First-principles data

compound	space group	system	method	remark	result
hcp Ru Σ7 (0001) twist grain boundary containing Ge	-	solute coverage of one atom per 1.33 nm²	r2SCAN	not checked against measurements	energy change on moving the solute from a substitutional site in bulk Ru to its most stable site on either fracture surface -1.71 eV
amorphous In-Ga-Zn-O (In:Ga:Zn = 2:1:3)	-	O atom (bonded to 3 In and 1 Zn; 2.86 Å from the defect) at an O vacancy (charge +2; the missing O was bonded to 3 In and 1 Ga; nearest metals In at 2.2 Å, In at 2.3 Å, In at 2.5 Å, Ga at 2.6 Å and Ga at 3.1 Å)	HSE06 on r²SCAN geometries	such values missed their lab check; a learned potential made the glass	NQCC C_Q for ¹⁷O 4.60 MHz
crystalline CuBr	F-43m	etch reaction CuBr(s) + CO(g) → CuBr(CO)(g)	ωB97M-V//r²SCAN+rVV10	only r2SCAN+rVV10 has a lab check's verdict	ΔE_rxn per atom removed (overall reaction) 0.81 eV
chlorinated monoclinic HfO2(-111), with 9.2 Cl per nm²	-	reaction Hf* + 4 Cl* + 4 CH3SH(g) → Hf vacancy + Hf(SCH3)4(g) + 4 HCl(g) at a top Hf atom (originally bonded to 4 O and 3 Cl), 1.31 nm² cell	ωB97M-V//r²SCAN+rVV10	r2SCAN+rVV10 missed its lab check on which materials etch; includes the strain of a crowded layer; may include a rearrangement of the surface	ΔE_rxn per atom removed (overall reaction) 4.72 eV